- Ba3CoTa2O9 (P-3m1), neutral O vacancy (next to 2 Ta), 30-atom cell: DFT (r2SCAN) DOS near E$_{F}$ (about ±0.4 eV) 0.115 states/eV per atom, electron spin polarization in an energy window around E$_{F}$ -62.48 %, net spin magnetization integrated over the cell 4.36 μ_B, largest atomic spin magnetic moment 2.410 μ_B